Be<sub>2</sub>SiON<sub>2</sub> [I-4m2] was studied in HSE06, where its formation enthalpy equals -1.8 eV atom⁻¹.

Within r2SCAN, Hf3ZrO [Cm] is found to have a formation enthalpy of -1.1 eV atom⁻¹.

Li2RuSi3 [P63/mmc] was studied in r2SCAN, where its formation enthalpy equals -0.3 eV atom⁻¹.

Be3GaAsTe3 [P3m1] was studied in r2SCAN+rVV10, where its formation enthalpy equals -0.4 eV atom⁻¹.

Within r2SCAN, Sn<sub>2</sub>GeRuS<sub>4</sub> [P1] is found to have a formation enthalpy of -0.5 eV atom⁻¹.

Within r2SCAN, the bismuth chloride BiCl<sub>3</sub> [R-3c] is found to have a formation enthalpy of -1.1 eV atom⁻¹. In experiments on BiCl3 (phase not stated), the formation enthalpy is -379 kJ/mol (298 K).

TiGeO<sub>3</sub> [R3m] was studied in r2SCAN+rVV10, where its formation enthalpy equals -2.4 eV atom⁻¹.

Within HSE06, LaAlTeO<sub>6</sub> [P312] is found to have a formation enthalpy of -2.4 eV atom⁻¹.

the lithium bismuth tin telluride LiBiSnTe<sub>3</sub> [Imm2] was studied in r2SCAN+rVV10, where its formation enthalpy equals -0.5 eV atom⁻¹.

Within r2SCAN+U+rVV10, the lutetium copper oxide LuCuO<sub>3</sub> [P6<sub>3</sub>cm] is found to have a formation enthalpy of -2.3 eV atom⁻¹.

AgAuInGaTe4 [I-4] was studied in HSE06+D3, where its formation enthalpy equals -0.3 eV atom⁻¹.

MnCu7 [C2/m] was studied in r2SCAN, where its formation enthalpy equals 0.0 eV atom⁻¹.

intermetallic TaFeRuIn [F-43m] was studied in r2SCAN, where its formation enthalpy equals -0.1 eV atom⁻¹.

Within r2SCAN, monoclinic NaSc2Te4 [P2/m] is found to have a formation enthalpy of -1.3 eV atom⁻¹.

Si<sub>3</sub>O<sub>6</sub>S [Cm] was studied in r2SCAN+rVV10, where its formation enthalpy equals -2.7 eV atom⁻¹.

Within PBEsol, intermetallic BaBi<sub>2</sub> [Cmcm] is found to have a formation enthalpy of -0.7 eV atom⁻¹.